NiTeO3 [Pnma], gap: HSE06, wavelength: 281, period: 113, width: 34, height: 170 by Meep, on r2SCAN+U with the gap of HSE06 -> extinction ratio of the wire-grid polariser at a wavelength of 281 nm 7.3 dB, 281 nm transmittance as a wire-grid polarizer 77 %